Computed values

Task: estimate the r²SCAN result for MgZn7 [P-6m2].
Answer: ρ 6.74 g/cm^3, energy above the convex hull of competing phases 68 meV atom⁻¹, E_coh 1.50 eV/atom and electronic density of states at the Fermi level N(E_F) 0.24 per eV per atom

Task: estimate the r²SCAN result for Hg6(PF6)Te4F3 [R3] (no spin).
Answer: ρ 5.38 g/cm^3 and E_coh 2.64 eV/atom

Q: What does r²SCAN give for TbTl7 [Fm-3m]?
A: The ρ is 11.74 g/cm^3, the energy above the convex hull of competing phases is 29 meV atom⁻¹ and the electronic density of states at the Fermi level N(E_F) is 0.57 per eV per atom.

Task: estimate the r2SCAN+rVV10 result for Ca5Au2 [C2/c].
Answer: ρ 4.52 g/cm^3, energy above the convex hull of competing phases -6 meV atom⁻¹, E_coh 3.21 eV/atom and electronic density of states at the Fermi level N(E_F) 0.77 per eV per atom

Q: What does r²SCAN give for BaCaNb4O8 [P2/c] (no spin)?
A: The ρ is 5.97 g/cm^3 and the E_coh is 6.63 eV/atom.

Task: estimate the r²SCAN result for KNa(NO2)2 [Pmm2].
Answer: ρ 2.02 g/cm^3, energy above the convex hull of competing phases 73 meV atom⁻¹ and E_coh 3.76 eV/atom

Task: estimate the r²SCAN result for YIr2Si2 [I4/mmm].
Answer: ρ 10.73 g/cm^3 and electronic density of states at the Fermi level N(E_F) 0.35 per eV per atom

Task: estimate the r²SCAN result for Ti2Mo3S10 [Cm].
Answer: ρ 4.06 g/cm^3, energy above the convex hull of competing phases 144 meV atom⁻¹, E_coh 4.75 eV/atom and electronic density of states at the Fermi level N(E_F) 0.42 per eV per atom